Computed values

Task: estimate the r2SCAN result for Ca1 Ga2 O4 [#227].
Answer: mass density 4.932 g/cm³, mean nearest-neighbour distance 2.043 Å, lattice parameter a 8.688 Å and Ca-site bond length averaged over the 4 nearest neighbours 2.160 Å

Q: What does r2SCAN give for Li1 Se2 Y1 [#141]?
A: The mass density is 4.528 g/cm³, the mean nearest-neighbour distance is 2.836 Å, the lattice parameter a is 5.671 Å, the lattice constant c is 11.57 Å and the Se-site bond length averaged over the 6 nearest neighbours is 2.855 Å.

Task: estimate the r2SCAN result for B6 Mg1 Y2 [#191].
Answer: mass density 4.320 g/cm³, mean nearest-neighbour distance 2.121 Å, lattice parameter a 5.595 Å, lattice constant c 3.785 Å and Y-site bond length averaged over the 12 nearest neighbours 2.661 Å

Q: What does r2SCAN give for Ir1 Li1 Si1 Zr1 [#216]?
A: The mass density is 8.948 g/cm³, the mean nearest-neighbour distance is 2.677 Å, the lattice parameter a is 6.183 Å and the Si-site bond length averaged over the 8 nearest neighbours is 2.677 Å.

Task: estimate the r²SCAN+D3(BJ) result for As1 Ge1 Te2 Ti2 [#115].
Answer: mass density 6.501 g/cm³, mean nearest-neighbour distance 2.712 Å, lattice parameter a 3.644 Å, lattice constant c 9.592 Å and Ge-site bond length averaged over the 8 nearest neighbours 2.628 Å

Q: What does r2SCAN give for Ir1 Li1 P1 Sc1 [#216]?
A: The mass density is 8.154 g/cm³, the mean nearest-neighbour distance is 2.630 Å, the lattice parameter a is 6.074 Å and the P-site bond length averaged over the 8 nearest neighbours is 2.630 Å.

Q: What does HSE06 give for BaZnS2 [R-3m]?
A: The mass density is 2.994 g/cm³, the mean nearest-neighbour distance is 2.384 Å, the lattice parameter a is 4.871 Å, the lattice constant c is 21.61 Å and the Zn-site bond length averaged over the 2 nearest neighbours is 2.120 Å.

Task: estimate the HSE06 result for Li2SrGeSe2S2 [Fmm2].
Answer: mass density 3.646 g/cm³, mean nearest-neighbour distance 2.442 Å, lattice parameter a 9.345 Å, cell parameter along the b axis 9.659 Å, lattice constant c 7.996 Å and Sr-site bond length averaged over the 8 nearest neighbours 3.220 Å